Computed values

## SiFN(CH₃)₂ adsorbate on the Si/Ti-terminated Ti₅Si₃(0001) facet
rev-vdW-DF2 results
remark: the program warned about an electronic state
shortest N–Ti bond length between adsorbate and surface: 2.27 Å
shortest Si–Ti bond length between adsorbate and surface: 2.44 Å
shortest F–Ti bond length between adsorbate and surface: 2.15 Å
longest C–N bond in the adsorbed species: 1.49 Å
r(N–Si) within the adsorbate: 1.83 Å
r(Si–F) within the adsorbate: 1.76 Å

## SnO2 in P42/mnm, rutile-type structure, in tension along [100], other stresses relaxed
RPBE results
remark: the same calculation in r2SCAN missed its lab check; in r2SCAN an instability sets in before the peak
ideal strength in tension (first peak of the true stress vs. strain curve): 18.2 GPa

## Si(100)-(2×1) with the dangling bond of every dimer atom saturated by one Cl, Al atom (in AlCl2; bonded to 2 Cl, and to Cl of the surface) of reacted AlMeCl2 (split into AlCl3 (with Cl from the slab, with no bond to the surface) and CH3 (on Si)), coverage 0.85 per nm²
PBEsol ΔSCF on r2SCAN+rVV10 geometries results
remark: not checked against measurements; other products may be lower
core-level Al 2p3/2 binding-energy shift (relative to Al bonded to C and 2 Cl in gaseous AlMeCl2): -0.60 eV

## non-crystalline In–Ga–Zn oxide with [In]:[Ga]:[Zn] = 2:3:1, O atom (neighbours Ga at 1.83 Å (which has 4 O), Zn at 1.89 Å (5 O), In at 2.16 Å (5 O); 2.97 Å from the defect) at an O vacancy (charge 0; the missing O was bonded to 2 In and 1 Ga; nearest metals Ga at 1.5 Å, In at 2.4 Å, In at 2.5 Å, Zn at 2.9 Å and Ga at 2.9 Å)
r2SCAN with a full core hole results
remark: such values missed their lab check; a learned potential made the glass
ΔE_onset (O K-edge XAS, relative to the same atom without the defect): -0.28 eV
O K-edge XAS centroid shift vs. the same atom in the defect-free structure: -0.01 eV

## interstitial H in a stack of monoclinic HfO2(010) between TiN(001) electrodes with 3.7 more O per nm², 5.6 Å from the electrode's outer plane at interface 1, in the monoclinic HfO2, 9.4×10¹³ per cm²
HSE06 results
remark: one site in one model
defect charge q for the Fermi level at that of the electrode: 1 e
number of electrons donated to the metal gate by the defect, Bader partitioning: 0.60
shortest interatomic distance from the H atom to a bonded neighbor, O: 1.020 Å
net atomic charge of H from Bader analysis: 0.63 e

## Ga vacancy near the Al₂SiO₅/GaN(0001) interface, 4.1 Å into the GaN from interface 2, the N face, (000-1), of GaN against Al2SiO5, at a site bonded to 4 N
HSE06 results
remark: one site in one model; the defect moves or rebonds away from this site; not converged with the cell's size; this method missed its lab check; includes rebonding
total mass-weighted displacement, +2/0: 12.3 amu^½ Å

## Cl at the Σ11 (113)[1-10] symmetric tilt grain boundary in fcc Ir, substituting for Ir, 1.17 solute atoms per nm²
PBEsol+SOC + Landauer transport results
remark: the same calculation in r2SCAN missed its lab check on pure metals' clean boundaries; may not be converged
solute contribution to the specific grain boundary resistance: 0.061 fΩ m²
RA product: 0.389 fΩ m²
mean electron reflectivity: 43.0 %
Landauer conductance per unit area: 1.106 ×10¹⁵ S/m²

## single Si atom adsorbed on Mo(211)
PBEsol results
remark: the same calculation in r2SCAN+rVV10 missed its lab check on barriers
Ea for hopping along the fast-diffusion direction: 0.574 eV
activation energy for adatom hopping in the second easiest direction: 1.982 eV
barrier for replacement of a surface-layer atom by the adatom (exchange process): 1.680 eV

## α-cristobalite SiO2(101) with 4.9 Cl per nm², recoil ejection of SiCl from the surface, kick along the outward normal to the group SiCl as a whole, which has 3 Si-O bonds to the surface and whose Si lies 1.88 Å below the highest atom, 1.63 nm² cell at 0 K
r2SCAN results
⟨d(Si-O)⟩ to the surface before the kick: 1.61 Å
Si-Cl bond length within the group before the kick: 2.01 Å
Q_Bader(group) before recoil: 2.42 e
pre-kick Bader charge of the kicked Si: 3.17 e
mean Bader charge on the bonded O neighbors before the kick: -1.62 e

## TaP in I41md, free-standing 1.14 nm thick (001) film, 8 atomic layers, unlike faces with the top one Ta-terminated, with 9 O atoms/nm² adsorbed in an ordered layer on the top face, 300 K, current along the more conductive in-plane <100> axis
PBEsol on rescaled r2SCAN geometries results
remark: not checked against measurements
ballistic conductance per unit width at E − EF = -0.2 eV: 6.14 G₀/nm
ballistic conductance per unit width at E − EF = -0.1 eV: 5.52 G₀/nm
ballistic conductance per unit width at E − EF = +0.1 eV: 3.97 G₀/nm
ballistic conductance per unit width at E − EF = +0.2 eV: 3.78 G₀/nm

## non-crystalline In–Ga–Zn oxide with [In]:[Ga]:[Zn] = 2:1:2, O atom (bonded to 2 In and 1 Zn; 2.85 Å from the defect) at an O vacancy holding one H (charge -1; as H on metal; the missing O was bonded to 3 In and 1 Zn; nearest metals In at 1.8 Å, In at 2.2 Å, Zn at 2.2 Å, In at 2.3 Å and Zn at 3.7 Å)
r2SCAN results
remark: such values missed their lab check; a learned potential made the glass; it may ionize in a larger cell; metals trap two of the electrons, and in HSE06 such forms are almost never as stable as charge +1
¹⁷O NMR quadrupolar coupling parameter C_Q: 5.97 MHz
asymmetry parameter of the nuclear quadrupole interaction: 0.24

## SiH₄* → SiH₃* + H* on the Si-terminated Mo₃Si(110) surface with 3.0 CO/nm² preadsorbed, 1.35 nm² cell
optB88-vdW//rev-vdW-DF2 results
remark: not checked against measurements
reaction energy at infinite separation of the adsorbed species: 0.23 eV

## wurtzite AlN in P6₃mc, Si on the Al site complexed with a N vacancy defect (Si_Al–v_N), charge +1, spin 1/2, about Cs symmetry, nucleus: N with 4 Al at 1.88 to 1.90 Å, 4.88 Å from the atom with the most spin, mean of 2 alike
r2SCAN on HSE06 geometries results
e²Qq/h (¹⁴N): 0.13 MHz
Voronoi atomic spin population ρ: 0.043 electrons

## cubic Sc₂O₃ in Ia3̄, Pd on the Sc site (Pd_Sc), on the 8a site with 6 O neighbours at a mean 2.12 Å
DD-RSH-CAM results
remark: less sure for a partly filled d or f shell; the host's gap may be too wide
(-1/-2) CTL above the VBM: 5.06 eV
(-1/-2) CTL below the CBM: 2.22 eV
(-2/-3) CTL above the VBM: 5.85 eV
(-2/-3) CTL below the CBM: 1.42 eV

## the aqueous cleavage of the Si-H bond of SiF3-H by HF2⁻ with NH4⁺, 3 further explicit waters, etchant at 1 mol/L, its parts already together, associative path
ωB97M-V/SMD//B3LYP-D4 results
remark: this method missed its lab check; in ωB97M-V/SMD it lies below a neighboring minimum, so is no barrier from that side
TS3 free energy vs. free reactants (H transfer with Si-O bond rupture, 25 °C): -8.4 kJ mol⁻¹

## bare (0001)-oriented Ru, band of the in-plane vibration of H bonded to three Ru (mixed with the up-and-down vibration of H bonded to three Ru; the higher in wavenumber of 2 such; 3 modes per cell) at the reacting site before the step SiH2* → SiH* + H* (earlier: SiH4 dissociates at its bond to H, then the fragment gives H to the face), 1.0 nm² cell
r2SCAN+rVV10 results
remark: not checked against measurements; one H had left the Si atom beforehand, which the equation doesn't show
per-cell infrared absorption intensity for light polarized normal to the surface: 1.6 km/mol

## Cu₂Al₃ in P3̄m1, Cl in an interstitial position (Clᵢ), having pushed one Cu off its site
LAK + defect scattering theory results
remark: not checked against measurements; less reliable, as a host atom has left its site
orientationally averaged specific residual resistivity (dilute limit): 32.9 μΩ cm per at.%

## the reaction Rh(acac)(cod)* → Rh(CH3C(O)CHC(CH2)O)(cod)* + H* on Rh(211) precovered with 5.6 Al per nm², 1.78 nm² cell, acac: acetylacetonate, cod: 1,5-cyclooctadiene
harmonic transition-state theory on optB88-vdW//rev-vdW-DF2 results
remark: the same calculation in rev-vdW-DF2 missed its lab check on clean surfaces' barriers; may be too fast, as any rise to the separated fragments isn't counted
log10 of the probability of reaction per surface impingement from the gas at 300 °C: 0.0

## baddeleyite (ZrO₂), Nb on the Zr site complexed with F in an interstitial position (Nb_Zr–Fᵢ), charge +1, spin 1/2, about C1 symmetry, nucleus: Zr with 7 O at 2.07 to 2.29 Å and 1 F at 2.25 Å, 2.22 Å from the atom with the most spin
HSE06 results
remark: a lower, rearranged state exists; the isotropic part is numerically unsure by about 3 MHz; the isotropic part lacks core polarization
isotropic hyperfine parameter a for zirconium-91: 3.65 MHz

## TS of the protolysis Hf(OH)Cl₃(g) + H₂O(g) → Hf(OH)₂Cl₂(g) + HCl(g), singlet path
ωB97X-D3(BJ) results
interatomic distance R(H-Cl) of the incipient bond: 1.40 Å
Mayer bond order of the developing hydrogen–chlorine bond: 0.71

## NbP in I4₁md, free-standing (112) nanofilm (thickness 1.09 nm), 10 atomic layers, unlike faces with the top one Nb-terminated, with 3.4 Cl atoms/nm² adsorbed in an ordered layer on the top face
RPBE on rescaled r2SCAN geometries results
remark: this method missed its lab check on elements' work functions
average work function of the top and bottom surfaces: 4.46 eV

## N diffusion along the Σ11 (113)[1-10] symmetric tilt grain boundary in fcc Cu
r2SCAN results
remark: this method missed its lab check
activation energy for migration of interstitial N along [11̄0]: 0.99 eV
activation energy for migration of interstitial N along [332̄]: 1.22 eV

## SiHCl3 adsorbed on Ni/Si-terminated NiSi(111) precovered with 1.9 Me-amd per nm², 1.54 nm² cell, Me-amd: N,N'-dimethylacetamidinate
rev-vdW-DF2 results
remark: this method missed its lab check on clean surfaces
E_ads (negative if bound): -0.61 eV

## gas-phase oxidative addition Pt(CH3)2(cod) + HBr → PtH(CH3)2(cod)Br, cod: 1,5-cyclooctadiene
ωB97M-V//ωB97X-D3(BJ) results
remark: this method missed its lab check on transition metals' reaction enthalpies; the path may end in a higher isomer of the product
enthalpy of reaction at 298 K: -32.7 kJ mol⁻¹
molar Gibbs energy change on reaction at 100 °C and a pressure of 1 bar: 22.5 kJ mol⁻¹
molar Gibbs energy change on reaction at 200 °C and a pressure of 1 bar: 37.6 kJ mol⁻¹
molar Gibbs energy change on reaction at 300 °C and a pressure of 1 bar: 52.9 kJ mol⁻¹
molar Gibbs energy change on reaction at 400 °C and a pressure of 1 bar: 68.1 kJ mol⁻¹